Formula & Space group & Case & Method & Remark & Result & measured \\
\hline
cubic Lu2ZnS4 & Fd-3m & - & G₀W₀@r2SCAN, before the exciton & - & calculated G₀W₀ quasiparticle gap (excitonic effects neglected) 2.15 eV & - \\
monoclinic Zr5O2 & C2/c & - & r2SCAN meta-GGA & - & formation enthalpy -1.7 eV/atom & - \\
orthorhombic BeSiAsP & Pmm2 & - & a fit to the RPA's screening (on r2SCAN's bands) & - & range-separation parameter of the model dielectric function 1.26 Å⁻¹ & - \\
monoclinic AgCd2InS4 & Cm & - & AMSET without the carriers' screening of phonons (r2SCAN's bands fitted to HSE06's, with spin-orbit coupling) & - & ratio of POP to total scattering rate for electrons in the pristine crystal at T = 300 K 92 %; best-to-worst-axis S²σ ratio at 300 K from AMSET, at the electron concentration that maximizes the best-axis S²σ 1.1; n-type PF_max at 300 K (AMSET, best axis) 2.5 μW/(cm K²); AMSET n-type conductivity at 300 K for n = 10¹⁹ cm⁻³ 199 S/cm; electron drift mobility μ computed using AMSET at a carrier density of 10¹⁹ cm⁻³ and 300 K 124 cm²/Vs & - \\
cubic LaCu3Ga4O12 & Im-3 & - & r2SCAN+U & - & V/N 10 Å³/atom & - \\
monoclinic La5Mo2O12 & C2 & - & r2SCAN+U & without scattering by spins & κ_L along a at 300 K (BTE, r2SCAN+U) 3.87 W/m-K; b-axis κ_L at 300 K from the phonon BTE with r2SCAN+U 4.60 W/m-K; κ_ph ∥ c (300 K, BTE, r2SCAN with Hubbard U) 3.92 W/m-K; r2SCAN+U Boltzmann-transport lattice thermal conductivity κ_l along the highest-κ direction at 300 K 4.88 W/m-K; orientation-averaged κ_ph at 300 K with all elements monoisotopic (Boltzmann transport, r2SCAN with a Hubbard U correction) 4.23 W/m-K & - \\
monoclinic CsSn2I5 & C2/m & - & r2SCAN+rVV10 & - & lowest optical phonon frequency 16 cm-1; maximum zone-center phonon frequency with LO-TO splitting 149 cm-1; vibrational frequency of cesium moving in phase with its own copies 37 cm-1 & - \\
tetragonal Cu2ZnTiS4 & I-42m & - & HSEsol & - & calculated minimum vertical gap between the valence and conduction bands 1.89 eV; volumetric mass density 4.13 g cm⁻³ & - \\
tetragonal La3Ni2B2N3 & I4/mmm & - & r2SCAN meta-GGA & - & volumetric mass density 7.06 g cm⁻³; E_coh 5.93 eV/atom; D(E_F) 0.346 per eV per atom & density = 6.942 g/cm³ (tetragonal, calculated from X-ray cell) \\
monoclinic Na2IrTaO6 & P2_1/c & - & r2SCAN meta-GGA & - & magnetization M 0.2 μ_B/atom & - \\
triclinic Be4Si11H21 & P-1 & wavelength: 589 & HSE06 with independent particles & - & absorption coefficient α at λ = 589 nm from the HSE06 band structure 0 per μm; ε_∞ (HSE06-IPA) 3.71; Abbe value based on the HSE06 electronic structure 11.3 & - \\
orthorhombic ScHfTi & Ama2 & - & r2SCAN meta-GGA & - & formation enthalpy 0.1 eV/atom & - \\
O3-NaVS2 & R-3m & - & r2SCAN+rVV10 & the magnetic order is undecided & maximum magnetic moment on an individual atom 1.78 Bohr magnetons; spontaneous magnetization 0.33 T; energy gain of the FM state over the most stable alternative spin configuration 1 meV per magnetic atom & - \\
VO & Pmmn & temperature: 300, mass of: O, mass: 32.0 & Boltzmann equation in r2SCAN+U, with O's mass set to 32 & without scattering by spins & orientation-averaged phonon thermal conductivity at 300 K from the Boltzmann transport equation using r²SCAN+U and a modified mass for one element 67.36 W/m-K; lattice thermal conductivity along the most conductive direction at 300 K from the Boltzmann transport equation (r2SCAN+U, atomic mass of one element changed) 81.90 W/m-K; lattice thermal conductivity along the least conductive direction at 300 K (BTE, r2SCAN+U, atomic mass of one element modified) 57.31 W/m-K; lattice thermal conductivity anisotropy ratio κ_max/κ_min at 300 K (BTE, r2SCAN+U, one element's mass changed) 1.43; average κ_L without isotope scattering at 300 K (r2SCAN+U BTE, one element's mass changed) 67.56 W/m-K; κ_lat(300 K) along the a axis from the BTE with r2SCAN+U force constants and mass substitution on one element 81.90 W/m-K & - \\
orthorhombic CdSiSe2S & C222_1 & - & r2SCAN meta-GGA & - & formation enthalpy -0.7 eV/atom & - \\
orthorhombic thionyl fluoride (SOF2) & Pmn2_1 & - & r2SCAN+rVV10 & - & volumetric mass density 2.21 g cm⁻³; energy above the convex hull of competing phases 19 meV per atom; E_coh 3.56 eV/atom & - \\
tetragonal rhodium vanadate (RhVO4) & P4_3 & - & HSE06 hybrid DFT & - & magnetization M 0.0 μ_B/atom & - \\
tetragonal barium tritelluride (BaTe3) & P-42_1m & - & r2SCAN meta-GGA & - & volumetric mass density 5.96 g cm⁻³; energy above the convex hull of competing phases 6 meV per atom; E_coh 3.28 eV/atom & - \\
orthorhombic Sc2MgB6 & Cmmm & - & r2SCAN meta-GGA & - & volumetric mass density 3.35 g cm⁻³; energy above the convex hull of competing phases -1 meV per atom; E_coh 5.88 eV/atom; D(E_F) 0.17 per eV per atom & - \\
hexagonal neodymium indate (NdInO3) & P6_3cm & gap: G0W0 & G₀W₀@r2SCAN & 4f levels left out & minimum vertical gap from one-shot GW before the excitonic correction 4.22 eV & - \\
As2TeO8 & P41 & - & r2SCAN+rVV10 & - & volumetric mass density 5.13 g cm⁻³; energy above the convex hull of competing phases 37 meV per atom; E_coh 3.99 eV/atom & - \\
monoclinic IrSiTe & P2_1/c & - & HSEsol & - & V/N 19 Å³/atom & - \\
orthorhombic Mg2TaN3 & Cmc2_1 & - & r2SCAN meta-GGA & - & formation enthalpy -1.3 eV/atom & - \\
rhombohedral Lu3ZrHgTl3 & R-3m & - & r2SCAN meta-GGA & - & formation enthalpy -0.3 eV/atom & - \\